Ca$_4$AuAg$_2$In (space group R-3m), yttrium incorporated on the calcium sublattice (14-fold site), 1 in 16 / DFT-PBEsol / electronic density of states near the Fermi level (within about 0.4 eV) 0.590 states/eV per atom
Ca$_5$AuZn$_4$ (space group P4/mmm), neutral calcium-site vacancy (site 2 of 3), 40-atom cell / DFT-PBEsol / electronic density of states near the Fermi level (within about 0.4 eV) 0.697 states/eV per atom
PtIn (space group Pm-3m) / DFT-PBEsol / electronic density of states near the Fermi level (within about 0.4 eV) 0.368 states/eV per atom
ordered LaP$_{0.2}$Sb$_{0.8}$ (space group I4/mmm) / DFT-PBEsol / electronic density of states near the Fermi level (within about 0.4 eV) 0.213 states/eV per atom
CrRh4CuGa2 (space group P4/mmm), Pb substituting for Ga (site 2 of 2), 1 in 8 / DFT-r2SCAN / electronic density of states near the Fermi level (within about 0.4 eV) 0.534 states/eV per atom / near-E$_F$ spin polarization 3.96 % / net spin magnetic moment per cell 0.521 Bohr magnetons / largest atomic spin magnetic moment 3.019 Bohr magnetons
mitrofanovite Pt3Te4 (space group R-3m), Ti substituting for Pt (next to 6 Te), 1 in 12 / DFT-PBEsol / electronic density of states near the Fermi level (within about 0.4 eV) 0.441 states/eV per atom / near-E$_F$ spin polarization 4.70 % / net spin magnetic moment per cell 0.303 Bohr magnetons / largest atomic spin magnetic moment 0.267 Bohr magnetons
WCrMn4 (space group F-43m), Cu substituting for Cr, 1 in 4 / SOGGA11 / electronic density of states near the Fermi level (within about 0.4 eV) 1.468 states/eV per atom / near-E$_F$ spin polarization -1.62 % / net spin magnetic moment per cell 0.984 Bohr magnetons / largest atomic spin magnetic moment 0.553 Bohr magnetons
TiAgAl$_3$ (space group R3m) / DFT-PBEsol / electronic density of states near the Fermi level (within about 0.4 eV) 0.573 states/eV per atom
TiTaCo2Al4 (space group Pmm2), neutral Co-on-Ta antisite, 32-atom cell / optB86b-vdW / electronic density of states near the Fermi level (within about 0.4 eV) 0.595 states/eV per atom
La2MnIr3Si4 (space group C222) / DFT-PBEsol / electronic density of states near the Fermi level (within about 0.4 eV) 0.692 states/eV per atom / near-E$_F$ spin polarization -14.36 % / largest atomic spin magnetic moment 2.254 Bohr magnetons
HfPd$_{14}$Al (space group P4/mmm) / DFT (LDA) / electronic density of states near the Fermi level (within about 0.4 eV) 0.999 states/eV per atom
ScZrPd$_6$ (space group P4/mmm), titanium incorporated on the zirconium sublattice, 1 in 4 / DFT-r2SCAN (remark: doubtful) / electronic density of states near the Fermi level (within about 0.4 eV) 0.338 states/eV per atom
TiCu2Al (space group Fm-3m), Ga substituting for Ti, 12.5% Ga / DFT-HSE06 / electronic density of states near the Fermi level (within about 0.4 eV) 0.303 states/eV per atom
RuRh$_2$Ga$_3$ (space group P4/mmm), neutral ruthenium antisite on the rhodium site, 24-atom cell / DFT-PBEsol / electronic density of states near the Fermi level (within about 0.4 eV) 0.393 states/eV per atom
CaNi$_4$AsP$_2$ (space group P4/mmm), neutral arsenic antisite on the phosphorus site, 32-atom cell / DFT-r2SCAN / electronic density of states near the Fermi level (within about 0.4 eV) 0.602 states/eV per atom
HfNbN$_2$ (space group P-6m2), neutral nitrogen-site vacancy (next to 3 Hf and 3 Nb), 48-atom cell / DFT-PBEsol / electronic density of states near the Fermi level (within about 0.4 eV) 0.323 states/eV per atom
NbPt2Se2STe3 (space group Cm) / vdW-DF2 / electronic density of states near the Fermi level (within about 0.4 eV) 0.572 states/eV per atom
YScAgZn (space group F-43m) / optB88-vdW / electronic density of states near the Fermi level (within about 0.4 eV) 0.973 states/eV per atom
La$_2$Cu$_3$PtGe$_4$ (space group P-4m2), neutral lanthanum-site vacancy, 30-atom cell / DFT-PBEsol / electronic density of states near the Fermi level (within about 0.4 eV) 0.483 states/eV per atom
Ti8In (space group I4/mmm) / BEEF-vdW / electronic density of states near the Fermi level (within about 0.4 eV) 1.315 states/eV per atom
Ta$_2$NbRu (space group Fm-3m), neutral tantalum-site vacancy, 32-atom cell / LDA (VWN) / electronic density of states near the Fermi level (within about 0.4 eV) 0.778 states/eV per atom
ordered Ga$_{1.5}$Al$_{1.5}$N$_2$As (space group P3m1), neutral gallium-site vacancy (next to 4 N), 36-atom cell / HSEsol / electronic density of states near the Fermi level (within about 0.4 eV) 0.077 states/eV per atom
TaRh$_7$ (space group Fm-3m), neutral oxygen interstitial defect, 32-atom cell / DFT-PBEsol / electronic density of states near the Fermi level (within about 0.4 eV) 0.972 states/eV per atom
W2TiMoTe8 (space group P-6m2), neutral W vacancy, 36-atom cell / BEEF-vdW / electronic density of states near the Fermi level (within about 0.4 eV) 0.539 states/eV per atom
MgSc2Ru4Al (space group P4/mmm), neutral Al vacancy, 32-atom cell / WC / electronic density of states near the Fermi level (within about 0.4 eV) 0.827 states/eV per atom
Hf3AlCN (space group P-3m1), neutral Hf interstitial, 48-atom cell / HSEsol / electronic density of states near the Fermi level (within about 0.4 eV) 0.278 states/eV per atom
Mg$_2$Sc$_3$Hf (space group P4/mmm) / rev-vdW-DF2 / electronic density of states near the Fermi level (within about 0.4 eV) 1.158 states/eV per atom
Au$_3$Cu$_4$InSn$_8$ (space group P3m1) / DFT-PBEsol / electronic density of states near the Fermi level (within about 0.4 eV) 0.403 states/eV per atom
Sc2Rh4Cu2B (space group I4/mmm) / DFT-PBEsol / electronic density of states near the Fermi level (within about 0.4 eV) 0.376 states/eV per atom
Ti3MoRh2 (space group P4/mmm) / DFT-r2SCAN / electronic density of states near the Fermi level (within about 0.4 eV) 0.700 states/eV per atom
Ti$_2$IrAl$_3$ (space group P6$_3$/mmc), neutral iridium antisite on the titanium site, 36-atom cell / DFT (LDA) / electronic density of states near the Fermi level (within about 0.4 eV) 0.885 states/eV per atom / net spin magnetic moment per cell 0.000 Bohr magnetons / largest atomic spin magnetic moment 0.000 Bohr magnetons
La$_2$Ni$_2$GeAs (space group P-6m2) / AM05 / electronic density of states near the Fermi level (within about 0.4 eV) 0.756 states/eV per atom